Simulation summary

At the r²SCAN + SOC level, C₁₀H₁₁NO₃S [P1̄, no. 2] shows a VB spin splitting of 0.00 meV, a VB spin-splitting coefficient α of 0.00 eV Å, a CB spin splitting of 0.00 meV and a linear spin-splitting coefficient of the conduction band of 0.00 eV Å.

At the r²SCAN + SOC level, PbGaBrCl2 [P21/m] shows a VB spin splitting of 0.00 meV, a VB spin-splitting coefficient α of 0.00 eV Å, a CB spin splitting of 0.00 meV and a linear spin-splitting coefficient of the conduction band of 0.00 eV Å.

According to r²SCAN + SOC, BrCuSe₃ [Pmna, no. 53] has a VB spin splitting of 0.00 meV, a VB spin-splitting coefficient α of 0.00 eV Å, a CB spin splitting of 0.00 meV and a linear spin-splitting coefficient of the conduction band of 0.00 eV Å.

According to r²SCAN + SOC, NaScAt4 [P2/m] has a VB spin splitting of 0.00 meV, a VB spin-splitting coefficient α of 0.00 eV Å, a CB spin splitting of 0.00 meV and a linear spin-splitting coefficient of the conduction band of 0.00 eV Å.

According to r²SCAN + SOC, Al₂Na₂Se₃ [C2/m, no. 12] has a VB spin splitting of 0.00 meV, a VB spin-splitting coefficient α of 0.00 eV Å, a CB spin splitting of 0.00 meV and a linear spin-splitting coefficient of the conduction band of 0.00 eV Å.

At the r²SCAN + SOC level, chlorine monofluoride [P2₁/c, no. 14] shows a VB spin splitting of 0.00 meV, a VB spin-splitting coefficient α of 0.00 eV Å, a CB spin splitting of 0.00 meV and a linear spin-splitting coefficient of the conduction band of 0.00 eV Å.

At the r²SCAN + SOC level, Al₂O₁₄P₄Sr [P1̄, no. 2] shows a VB spin splitting of 0.00 meV, a VB spin-splitting coefficient α of 0.00 eV Å, a CB spin splitting of 0.00 meV and a linear spin-splitting coefficient of the conduction band of 0.00 eV Å.

At the r²SCAN + SOC level, C₁₉H₁₄NOPS [P1̄, no. 2] shows a VB spin splitting of 0.00 meV, a VB spin-splitting coefficient α of 0.00 eV Å, a CB spin splitting of 0.00 meV and a linear spin-splitting coefficient of the conduction band of 0.00 eV Å.